1. MoO2I2* dissociation to MoOI2* + O* on CO/Mo(110) with 10.7 CO species/nm², 1.12 nm² cell: r²SCAN+rVV10//rev-vdW-DF2 (remark: the same calculation in rev-vdW-DF2 missed its lab check on clean surfaces' barriers; the layer rearranges into a higher form than its reference, and a lower one may exist; the saddle has no imaginary mode on a rigid slab) E_a from the adsorbed reactant 0.76 eV
2. the reaction Rh(cod)(Cp)* → Rh(cyclo[CCHCHCHCH])(cod)* + H* on Rh(211) precovered with 7.9 NH per nm², 1.78 nm² cell, cod: 1,5-cyclooctadiene: rev-vdW-DF2 (remark: this method missed its lab check on clean surfaces' barriers) E_a from the adsorbed reactant 0.97 eV, TS energy vs. gas-phase reactant -0.04 eV
3. decomposition of SiH3N(CH3)2* to SiH2N(CH3)2* + H* over silicon-terminated Mo3Si(110) with preadsorbed oxygen (16.3 atoms/nm²), 1.35 nm² cell: optB88-vdW//rev-vdW-DF2 (remark: the same calculation in rev-vdW-DF2 missed its lab check on clean surfaces' barriers; the surface itself rearranges; the layer rearranges into a lower form than its reference; it may split as it lands; counts from the reactant's rearranged layer; the top may be too high, as its layer is in a higher form than the reactant's; the search may have missed a lower arrangement of the layer; may include a further rebuilding of the surface) E_a from the adsorbed reactant 1.21 eV
4. the reaction Ni(CH2CHCH2)(Cp)* → Ni(cyclo[CCHCHCHCH])(CH2CHCH2)* + H* on Al-terminated Ni2Al3(10-11): optB88-vdW//rev-vdW-DF2 (remark: the same calculation in rev-vdW-DF2 missed its lab check; the path may rise further; only an estimate, as no saddle converged) E_a from the adsorbed reactant 0.02 eV, TS energy vs. gas-phase reactant -1.24 eV
5. reaction Al(iPr-amd)(C2H5)* → Al(C2H5)* + iPr-amd* on Al/Cu-terminated η2-CuAl(001) (axes b < c < a), iPr-amd: N,N'-diisopropylacetamidinate: r²SCAN+rVV10//rev-vdW-DF2 (remark: the same calculation in rev-vdW-DF2 missed its lab check; a much lower path may exist) E_a from the adsorbed reactant 1.36 eV
6. Ta(CH3)3Cl2_ad → Ta(CH3)2Cl2_ad + CH3_ad on H-precovered TaSi2(10-12) (Si-term., 13.8 H_ad/nm²), 1.53 nm² cell: rev-vdW-DF2 (remark: this method missed its lab check on clean surfaces' barriers; the surface itself rearranges) E_a from the adsorbed reactant 0.93 eV, TS energy vs. gas-phase reactant 0.34 eV
7. dissociation of adsorbed CHCH2NH2 into adsorbed CCH2NH2 and H on the Co/Si-terminated CoSi2(110) surface: rev-vdW-DF2 (remark: this method missed its lab check; a much lower path may exist) E_a from the adsorbed reactant 1.45 eV
8. reaction TiCpCl3* → TiCl3* + (Cp)* on Al-terminated γ-TiAl(110) precovered with 5.8 C2H5 per nm², 1.37 nm² cell: optB88-vdW//rev-vdW-DF2 (remark: the same calculation in rev-vdW-DF2 missed its lab check on clean surfaces' barriers; the surface itself rearranges; the layer rearranges into a higher form than its reference, and a lower one may exist; may include a further rebuilding of the surface; only an estimate, as no saddle converged) E_a from the adsorbed reactant 3.89 eV, TS energy vs. gas-phase reactant 3.10 eV
9. Ti(CH3)Cl3* → TiCl3* + CH3* on Al-terminated Al3Ti(110) with 17.1 preadsorbed Al atoms/nm², 1.4 nm² cell: optB88-vdW//rev-vdW-DF2 (remark: the same calculation in rev-vdW-DF2 missed its lab check on clean surfaces' barriers; the path may rise further; only an estimate, as no saddle converged) E_a from the adsorbed reactant 0.15 eV, TS energy vs. gas-phase reactant -0.44 eV
10. reaction Si2Cl6* → 2 SiCl3* on Si-terminated C54-TiSi2(111) precovered with 8.8 Si per nm², 1.36 nm² cell: optB88-vdW//rev-vdW-DF2 (remark: the same calculation in rev-vdW-DF2 missed its lab check on clean surfaces' barriers; DFT didn't follow the whole path) E_a from the adsorbed reactant 1.05 eV, reverse barrier height, E_b,rev, from products at infinite separation on the surface 2.05 eV, TS energy vs. gas-phase reactant 0.34 eV
11. MoI(a) → Mo(a) + I(a) dissociation step on the Si-terminated Mo5Si3(110) facet: r²SCAN+rVV10//rev-vdW-DF2 (remark: the same calculation in rev-vdW-DF2 missed its lab check) E_a from the adsorbed reactant 1.43 eV
12. the reaction Hf(N(CH3)2)Cp(NH)* → Hf(HN(CH3)2)CpN* on Hf/N-terminated HfN(100): RPBE//rev-vdW-DF2 E_a from the adsorbed reactant 2.46 eV
13. reaction dmap* → CH3CHCH2N(CH3)CH3* + O* on Ni/Si-terminated NiSi(010) (axes b < a < c), dmap: 1-dimethylamino-2-propoxide: optB88-vdW//rev-vdW-DF2 (remark: the same calculation in rev-vdW-DF2 missed its lab check) E_a from the adsorbed reactant 1.31 eV
14. dissociation of adsorbed WCl6 into adsorbed WCl5 and Cl on W-covered, Si-terminated tetragonal WSi2(112) (18.5 W nm⁻²), 1.24 nm² cell: RPBE//rev-vdW-DF2 (remark: an adsorbed state may be short-lived; it may split as it lands; the layer is metastable; only an estimate, as no saddle converged) E_a from the adsorbed reactant 0.08 eV, reverse barrier height, E_b,rev, from products at infinite separation on the surface 4.27 eV
15. N2H4* dissociation to NH2NH* + H* on C2H5/Ru(10-15) with 5.9 C2H5 species/nm², 1.35 nm² cell: RPBE//rev-vdW-DF2 (remark: the layer has a lower arrangement that the search missed; the barrier may be too high, as the path starts above the reactants' lowest state; the search may have missed a lower arrangement of the layer; the reactant is unbound in this method, so this means little) E_a from the adsorbed reactant 1.20 eV
16. the reaction CH2NH2* → CHNH2* + H* on Pt(111): optB88-vdW//rev-vdW-DF2 (remark: the same calculation in rev-vdW-DF2 missed its lab check) E_a from the adsorbed reactant 0.95 eV
17. reaction AlH(CH3)2* → AlH(CH3)* + CH3* on Al-terminated RuAl(100) precovered with 1.9 tmm per nm², 1.07 nm² cell, tmm: trimethylenemethane: optB88-vdW//rev-vdW-DF2 (remark: the same calculation in rev-vdW-DF2 missed its lab check on clean surfaces' barriers) E_a from the adsorbed reactant 1.04 eV, reverse barrier height, E_b,rev, from products at infinite separation on the surface 0.65 eV, TS energy vs. gas-phase reactant -0.96 eV, transition-state energy relative to that on the clean surface, both referenced to the gas phase 0.36 eV
18. reaction SiH3Cl* → SiH2Cl* + H* on Si-terminated tetragonal MoSi2(112) precovered with 3.6 (Cp) per nm², 1.65 nm² cell: r²SCAN+rVV10//rev-vdW-DF2 (remark: the same calculation in rev-vdW-DF2 missed its lab check on clean surfaces' barriers; the layer rearranges into a higher form than its reference, and a lower one may exist; the search may have missed a lower arrangement of the layer) E_a from the adsorbed reactant 0.81 eV, reverse barrier height, E_b,rev, from products at infinite separation on the surface 0.87 eV, TS energy vs. gas-phase reactant 0.49 eV
19. reaction CH3* → CH2* + H* on Si-terminated PtSi(011) (axes b < a < c) precovered with 3.8 CH3 per nm², 1.58 nm² cell: r²SCAN+rVV10//rev-vdW-DF2 (remark: the same calculation in rev-vdW-DF2 missed its lab check on clean surfaces' barriers) E_a from the adsorbed reactant 1.91 eV, reverse barrier height, E_b,rev, from products at infinite separation on the surface 1.24 eV, transition-state energy relative to that on the clean surface, both referenced to the gas phase 0.03 eV
20. the reaction SiClF* → SiCl* + F* on Si-terminated ZrSi2(021) (axes c < a < b): rev-vdW-DF2 (remark: this method missed its lab check) E_a from the adsorbed reactant 0.58 eV
21. cleavage of SiH4* into SiH3* + H* on a NbSi2(10-12) slab terminated by Si and pre-covered by 3.9 N(CH3)2 per nm², 1.53 nm² cell: optB88-vdW//rev-vdW-DF2 (remark: the same calculation in rev-vdW-DF2 missed its lab check on clean surfaces' barriers; the layer rearranges into a higher form than its reference, and a lower one may exist; it may split as it lands) E_a from the adsorbed reactant 0.00 eV
22. dissociation of adsorbed Al(N(CH3)2)Cl into adsorbed AlCl and N(CH3)2 on Al-terminated NiAl(100): rev-vdW-DF2 (remark: this method missed its lab check) E_a from the adsorbed reactant 0.85 eV
23. *AlBr2 → *AlBr + *Br over W(110): r²SCAN+rVV10//rev-vdW-DF2 (remark: the same calculation in rev-vdW-DF2 missed its lab check; a bond is so stretched that an adsorbate may be little more than its pieces) E_a from the adsorbed reactant 0.03 eV
24. Al(C2H5)(CH3)* splitting into Al(CH3)* and C2H5* on the (110) facet of D0₂₃-ZrAl3, Al-terminated: r²SCAN+rVV10//rev-vdW-DF2 (remark: the same calculation in rev-vdW-DF2 missed its lab check; the top lies below the separated reactants or products) E_a from the adsorbed reactant -0.08 eV